## Pt4La2SbAs3 [P-4m2]
r²SCAN results
g(E_F): 0.29 per eV per atom